When beta-HGaO2 (Pmn21) (-1% biaxial strain in the (001) plane) is calculated with r²SCAN, the calculated band gap is 4.29 eV. As measured, HGaO2 (α, orthorhombic, Pnma) has an optical gap of 5.27 eV (direct allowed, sol-gel film on quartz annealed at 300 C, UV-VIS absorption).
When CaPb2Sn3O9 (P4mm) is calculated with MACE-MPA-0+D3(BJ) (machine-learned potential), the cell volume per atom is 13.7 Å3/atom.
When HfO₂ (Pca2₁, no. 29) (+1.6% strain along the [010] axis, no transverse cell relaxation) is calculated with SCAN, the electron effective mass is 1.84 m_0.
When Ni₂MnGa (Fm3̄m, no. 225) (ε_[111] = -0.75%, uniaxial) is calculated with SevenNet-0 (machine-learned potential), the cell volume per atom is 12.1 Å3/atom.